DFT results

beta-quartz SiO₂, uniaxial [0001] strain of +2% by TPSS → electron effective mass 0.54 m_e [experiment: SiO2 (amorphous): electron mass = 0.5 m_e (film, tunnelling effective mass, thermally grown thin oxide, Fowler-Nordheim tunnelling)]
cubic cesium hafnium fluoride (Cs₂HfF₆) (space group Fm3̄m, cubic), at 5 GPa by GGA-PBEsol → electron effective mass 3.91 m_e
rhombohedral yttrium indium oxide (YInO₃) (space group R32, rhombohedral) by r²SCAN+D3(BJ) → electron effective mass 0.35 m_e
rhombohedral aluminum indium oxide (AlIn₃O₆) (space group R3̄, rhombohedral), R3 ordering, 12% unlike pairs by GGA-PBE → electron effective mass 0.20 m_e